Task: estimate the r²SCAN+rVV10 result for the reaction Hf(OtBu)4 → C16H35HfO4* + H* (by C-H scission; Hf(OtBu)4 = tetrakis(tert-butoxo)hafnium) at a full inhibitor layer of butanethiol (bound by BuSH → C4H9S* + ½ H2; 6.1 per nm²) on clean (110) surface of tungsten (1.48 nm² periodic slab model) (remark: not checked against measurements; from a constrained structure, not a true saddle).
Answer: E_TS relative to the separated reactants 5.78 eV, activation barrier relative to the adsorbed state 6.39 eV and TS energy on the inhibited surface relative to that on the uninhibited surface, each at its best site 8.69 eV

Task: estimate the rev-vdW-DF2//r²SCAN+rVV10 result for the reaction Ru(EtCp)2 → C14H17Ru* + H* (by C-H scission; Ru(EtCp)2 = bis(ethylcyclopentadienyl)ruthenium) at a full inhibitor layer of 1,2,4-triazole (bound by triazole → C2H2N3* + ½ H2; 5.4 per nm²) on bare Cu(111) (1.48 nm² cell) (remark: not checked against measurements; a lower path may exist; the inhibitors move aside, over an unknown barrier).
Answer: E_TS relative to the separated reactants 1.47 eV, activation barrier relative to the adsorbed state 2.25 eV and TS energy on the inhibited surface relative to that on the uninhibited surface, each at its best site 1.13 eV

Q: What does optB88-vdW//r²SCAN+rVV10 give for the reaction [C4H9S]* + AlHMe2 → Me* + [C4H9S]AlHMe (AlHMe2 = hydridodimethylaluminium) at a full inhibitor layer of butanethiol (bound by BuSH → C4H9S* + ½ H2; 5.6 per nm²), less one molecule per cell, on bare TiN(100) (1.78 nm² cell) (remark: not checked against measurements; from a constrained structure, not a true saddle; other bonds change too; the products lie above the transition state; the reference layer relaxed to a lower form; the top may be a constrained point on the way into the layer)?
A: The E_TS relative to the separated reactants is 0.21 eV.

Task: estimate the r²SCAN+rVV10 result for the reaction HfCp(NMe2)3 → Hf(C5H5)(NMe2)2* + NMe2* (HfCp(NMe2)3 = (cyclopentadienyl)tris(dimethylamido)hafnium) at a full inhibitor layer of octylphosphonic acid (bound by OctPO3H2 → PC8H18O3* + ½ H2; 5.7 per nm²), less one molecule per cell, on clean (0001) surface of ruthenium (1.57 nm² periodic slab model) (remark: not checked against measurements; a surface atom is drawn up, over an unknown barrier; from a constrained structure, not a true saddle; the reference layer relaxed to a lower form).
Answer: E_TS relative to the separated reactants 7.47 eV, activation barrier relative to the adsorbed state 8.21 eV and TS energy on the inhibited surface relative to that on the uninhibited surface, each at its best site 9.96 eV

Q: What does HSE06-D3(BJ)//r²SCAN+rVV10 give for the reaction [C2H3O2]* + Mo(MeCp)(CO)2(NO) → [C2H3O2]Mo(MeCp)(CO)(NO)* + CO (Mo(MeCp)(CO)2(NO) = dicarbonyl(methylcyclopentadienyl)(nitrosyl)molybdenum) at a full inhibitor layer of acetic acid (bound by AcOH + OH* → C2H3O2* + H2O; 3.4 per nm²) on a-SiO2 (4.1 OH/nm²) (1.45 nm² periodic slab model) (remark: not checked against measurements; from a constrained structure, not a true saddle; one patch of a glass that a learned potential made; the slab has a lower form)?
A: The E_TS relative to the separated reactants is 0.82 eV and the activation barrier relative to the adsorbed state is 1.58 eV.

Task: estimate the HSE06-D3(BJ)//r²SCAN+rVV10 result for the reaction O-[C3H9Si]* + HfCpCl3 → O-Hf(C5H5)Cl2* + [C3H9Si]Cl (HfCpCl3 = trichloro(cyclopentadienyl)hafnium) at a full inhibitor layer of (dimethylamino)trimethylsilane (bound by SiMe3(NMe2) + H* → SiC3H9* + C2H7N; 2.5 per nm²) on a-HfO2 (6.7 OH/nm²) (1.19 nm² periodic slab model) (remark: not checked against measurements; one patch of a glass that a learned potential made).
Answer: E_TS relative to the separated reactants 1.53 eV, activation barrier relative to the adsorbed state 2.47 eV, adsorbed-product state energy with respect to the isolated reactants -0.66 eV and overall reaction energy, separated reactants to separated products 0.03 eV

Task: estimate the optB88-vdW//r²SCAN+rVV10 result for the reaction [C4H9S]* + HfCl4 → Cl* + [C4H9S]HfCl3 at a full inhibitor layer of butanethiol (bound by BuSH → C4H9S* + ½ H2; 6.5 per nm²), less one molecule per cell, on clean NiAl(110) surface (0.92 nm² periodic slab model) (remark: not checked against measurements; a structure isn't fully relaxed; the reference layer relaxed to a lower form; the top may be a constrained point on the way into the layer).
Answer: E_TS relative to the separated reactants 3.11 eV

Q: What does rev-vdW-DF2//r²SCAN+rVV10 give for the reaction Hf(NMe2)4 → C8H23HfN4* + H* (by C-H scission, with the H going to the surface's N; Hf(NMe2)4 = tetrakis(dimethylamido)hafnium) on clean c-TaN(100), distorted (1.54 nm² periodic slab model) (remark: r2SCAN+rVV10 missed its lab check on barriers; its electronic state is in doubt; the ideal slab's distortion is peculiar to this cell)?
A: The E_TS relative to the separated reactants is -2.18 eV.

Task: estimate the optB88-vdW//r²SCAN+rVV10 result for the reaction O-H* + Hf(OiPr)4 → O-Hf(OiPr)3* + iPrOH (Hf(OiPr)4 = tetraisopropoxohafnium) on a-Al2O3 (7.2 OH/nm²) (2.22 nm² periodic slab model) (remark: r2SCAN+rVV10 missed its lab check on barriers; a lower path may exist; one patch of a glass that a learned potential made; the slab has a lower form).
Answer: E_TS relative to the separated reactants -2.44 eV

Task: estimate the rev-vdW-DF2//r²SCAN+rVV10 result for the reaction N-H* + Hf(NMe2)4 → N-Hf(NMe2)3* + HNMe2 (Hf(NMe2)4 = tetrakis(dimethylamido)hafnium) at a full inhibitor layer of benzoic acid (bound by PhCOOH + NH2* → C7H5O2* + NH3; 4.3 per nm²), less one molecule per cell, on amorphous Si3N4 with 4.3×10¹⁴ cm⁻² NH2 and 4.3×10¹⁴ cm⁻² NH (1.16 nm² periodic slab model) (remark: not checked against measurements; a higher saddle may lie on the way; its edge-sharing tetrahedra may be unusually reactive; one patch of a glass that a learned potential made; the slab has a lower form).
Answer: E_TS relative to the separated reactants 3.38 eV, activation barrier relative to the adsorbed state 4.04 eV and TS energy on the inhibited surface relative to that on the uninhibited surface, each at its best site 4.02 eV

Task: estimate the optB88-vdW//r²SCAN+rVV10 result for the reaction [C8H18O3P]* + Mo(CO)6 → [C8H18O3P]Mo(CO)5* + CO at a full inhibitor layer of octylphosphonic acid (bound by OctPO3H2 → PC8H18O3* + ½ H2; 5.9 per nm²), less one molecule per cell, on clean (110) surface of molybdenum (1.54 nm² periodic slab model) (remark: not checked against measurements; from a constrained structure, not a true saddle; the reference layer relaxed to a lower form).
Answer: E_TS relative to the separated reactants 5.38 eV and activation barrier relative to the adsorbed state 6.16 eV